First-principles data

When a Ga atom (bonded to 5 O; 2.59 Å from the defect) at an O vacancy holding two H (charge +2; as one H on metal and a hydroxyl; the missing O was bonded to 2 Ga and 2 Zn; nearest metals Ga at 1.8 Å, Zn at 2.2 Å, Ga at 2.3 Å, Zn at 2.5 Å and Ga at 3.2 Å) in non-crystalline Ga-Zn oxide of metal composition Ga:Zn = 5:1 is calculated with r2SCAN meta-GGA (remark: not checked against measurements; a learned potential made the glass; without the cell's charged background, about 0.2 eV higher per unit of positive charge; with the core hole its sign may differ), the initial-state Ga 1s binding-energy shift (relative to its element's mean in the defect-free film) is 0.38 eV and the initial-state Ga 1s binding-energy shift (relative to the same atom without the defect) is 0.62 eV.
We ran r2SCAN+rVV10 on the reaction Cu* + HCl(g) + CNCH3(g) → CuCl(CNCH3)(g) + 0.5 H2(g) at the added Cu atom (originally bonded to 3 Cu) on Cu(111) surface with an adatom (1.37 nm² surface cell) (remark: not checked against measurements) and found that its overall reaction energy per atom removed is -1.25 eV.
When gaseous Si(SiCl3)⁺ (rearranged, cation of: (trichlorosilyl)silicon) is calculated with ωB97M-V//ωB97X-D3(BJ), the ground-state spin multiplicity is 1.
We ran r2SCAN on r2SCAN+rVV10 geometries on a free-standing (001) slab of polar orthorhombic (Pca21) Hf₀.₅Zr₀.₅O₂ with 6 cation layers (polar axis c, Hf and Zr in alternate planes, 1×2 cell, with 2 × (OH⁻ added on the positive face and H⁺ added on the negative face), doped with 2 N for O and 1 O vacancy per 53 Å² cell, dopants in the outermost cation layer at the polarization's positive face) (remark: not checked against measurements; includes a lasting rearrangement of the host) and found that its solution energy (taking up NH3 and giving off H2O) is 2.211 eV per N.
When a Zn atom (neighbours O at 1.86, 1.87 and 2.05 Å; nearest metal Ga at 2.89 Å; 2.34 Å from the defect) at an O vacancy (charge +1; the missing O was bonded to 1 In, 1 Ga and 2 Zn; nearest metals In at 1.7 Å, Ga at 2.0 Å, Zn at 2.3 Å, Zn at 2.6 Å and Ga at 3.5 Å) in a-InGaZnO₄ obtained at a quenching rate of 3 K ps⁻¹ is calculated with HSE06 on r2SCAN geometries (remark: not checked against measurements; a learned potential made the glass; the isotropic part lacks core polarization; this form is never the stable one in HSE06), the isotropic ⁶⁷Zn hyperfine coupling is -1.2 MHz, the principal ⁶⁷Zn hyperfine value (smallest in size) is 0.9 MHz, the principal ⁶⁷Zn hyperfine value (middle in size) is -1.8 MHz and the principal ⁶⁷Zn hyperfine value (largest in size) is -2.6 MHz.
We ran r2SCAN+rVV10 on a free-standing (101) slab of polar orthorhombic (Pca21) HfO₂ with 6 cation layers (polar c axis, bare surfaces) (remark: not checked against measurements; it may have no barrier to the lower form; only metastable) and found that its mean bond length in cation layer 1 (counted from the polarization's positive face) is 2.031 Å, its mean bond length in cation layer 2 (counted from the polarization's positive face) is 2.139 Å, its mean bond length in cation layer 3 (counted from the polarization's positive face) is 2.115 Å, its mean bond length in cation layer 4 (counted from the polarization's positive face) is 2.136 Å, its mean bond length in cation layer 5 (counted from the polarization's positive face) is 2.109 Å and its mean bond length in cation layer 6 (counted from the polarization's positive face) is 2.063 Å.
When Rh (Fm-3m) (sheared along [11-2] on (111), cell otherwise free to relax) is calculated with r2SCAN meta-GGA, the strain energy (at 17.5% shear strain) is 131.4 meV/atom.
We ran r2SCAN meta-GGA on chlorine at an interstitial site in A-La₂O₃ (remark: the spin is unsure; a lower state may be missing) and found that its unpaired electrons (charge -1) is 0.0.